At the SCAN level, BaCu$_2$HfSe$_4$ [I222, no. 23] (remark: doubtful: it includes the strain energy of another functional's geometry) shows a formation energy of -1.12 eV per atom.

According to N12, I$_6$Pb$_2$V [C2/m, no. 12] (remark: doubtful: it includes the strain energy of another functional's geometry) has a formation energy of -0.50 eV per atom.

At the DFT-PBEsol level, ZrV2N [P4/nmm] shows a formation energy of -0.95 eV per atom.

At the vdW-DF-cx level, AuCuV$_2$ [P4/mmm, no. 123] (remark: doubtful: it includes the strain energy of another functional's geometry) shows a formation energy of 0.12 eV per atom.

At the DFT-PBEsol level, AuFe$_4$Zr [F$\bar{4}$3m, no. 216] shows a formation energy of -0.21 eV per atom.

According to rVV10, ClPSe [P2$_1$/m, no. 11] has a formation energy of -0.28 eV per atom.

At the DFT-HSE06 level, O$_{12}$ScWY$_5$ [P1, no. 1] shows a formation energy of -3.46 eV per atom.

At the SCAN+rVV10 level, BaPb2Br5Cl [Cm] (remark: doubtful: it includes the strain energy of another functional's geometry) shows a formation energy of -1.67 eV per atom.

At the MACE-MPA-0 (machine-learned potential) level, La4Ga2Al4SnGe [Imm2] shows a formation energy of -0.64 eV per atom.

According to DFT-HSE06, Cu$_2$O$_6$RbSc$_3$ [C2/m, no. 12] has a formation energy of -2.53 eV per atom.

According to DFT-PBEsol, CaGe$_2$IrRu [I$\bar{4}$m2, no. 119] has a formation energy of -0.61 eV per atom.

At the DFT-PBEsol level, AgGaSnS4 [I-4] shows a formation energy of -0.46 eV per atom.